Calculated properties

hexagonal Hf2S (dihafnium sulfide) (P6_3/mmc), (11-20)-oriented surface, film thickness 10.0 Å
functional: BEEF-vdW
N(E) within ~0.2 eV of EF: 0.549 states/eV per atom